Simulation summary

## hydroxylated β-Ga2O3(010) surface with 5.8 terminal and 5.8 bridging OH groups per nm², F atom (bonded to Mo; F-Mo 1.83 Å; one of 2 alike) of intact adsorbed MoF6, surface coverage 0.73 nm⁻²
r2SCAN on r2SCAN+rVV10 geometries results
remark: at best metastable, as a reacted form is lower; a bond of the surface opens
Bader charge on F in the ground state: -0.53 e
spread of the F 1s initial-state shifts across like atoms (highest minus lowest): 0.19 eV

## TiAl3 in I4/mmm, substitutional yttrium on the aluminum site, most favorable crystallographically distinct site
DFT-r2SCAN results
remark: not checked against measurements
defect formation energy of dissolved Y, chemical potentials fixed by bulk Y and bulk Al: 1.49 eV

## In2O3 in the amorphous phase, O atom (bonded to 3 In; 3.63 Å from the defect) at interstitial H (charge +1; as a hydroxyl; nearest metals In at 2.6 Å, In at 2.7 Å, In at 2.8 Å, In at 2.9 Å and In at 2.9 Å)
DFT-r2SCAN results
remark: not checked against measurements; a learned potential made the glass; without the cell's charged background, about 0.2 eV higher per unit of positive charge; with the core hole its sign may differ
initial-state O 1s core-level binding energy shift relative to the O average in the defect-free film: -0.13 eV
O 1s BE shift (initial state only, same atom, defective minus pristine): 0.28 eV

## Al3Hf in I4/mmm, isolated [100] nanowire with a diameter of 1.05 nm, made, D0_22 (TiAl3-type), 20-atom axial period as Al15Hf5, T = 300 K, axial transport, atomic-sphere projection
DFT-r2SCAN results
remark: partly reconstructed from the ideal cut
ballistic conductance projected onto the under-coordinated atoms, normalised to the total: 84.0 %